Computed values

| formula | case | functional | remark | result |
|---|---|---|---|---|
| adlayer of iPr-amd on Al-terminated Ni2Al3(10-11) | 1.93 nm² cell, iPr-amd: N,N'-diisopropylacetamidinate | rev-vdW-DF2 | not checked against measurements; a forced packing, past saturation | mean formation energy per adsorbate (2.6 per nm², against CH4(g), NH3(g) and H2(g)) 5.88 eV |
| atomic O adlayer on the Al/Cu-terminated θ-CuAl2(101) surface | 1.41 nm² cell | RPBE//rev-vdW-DF2 | not checked against measurements; the surface itself rearranges; at best metastable in rev-vdW-DF2; may be far too high, as forms that rebuild the surface were set aside; the thin slab's top layer has slid | mean formation energy per adsorbate (14.9 per nm², against O2(g)) -3.70 eV |
| an adlayer of OH on Al/Cu-terminated η2-CuAl(001) (axes b < c < a) | 1.23 nm² cell | RPBE//rev-vdW-DF2 | not checked against measurements; the surface itself rearranges | mean formation energy per adsorbate (4.1 per nm², against H2O(g) and H2(g)) -1.17 eV; mean formation energy per adsorbate (6.5 per nm², against H2O(g) and H2(g)) -1.14 eV |
| adsorbed carbon atoms on the Al-terminated D0₂₃-ZrAl3(110) surface | 1.47 nm² cell | optB88-vdW//rev-vdW-DF2 | not checked against measurements; lies above a mixture of thinner and denser layers in rev-vdW-DF2 | mean formation energy per adsorbate (2.0 per nm², against CH4(g) and H2(g)) 1.94 eV |